First-principles data

rev-vdW-DF2 gives Cd4Se3Te (space group P4/mmm) a formation energy of -0.41 eV/atom. r2SCAN meta-GGA gives WHfN (space group Cm) a formation energy of -0.89 eV/atom.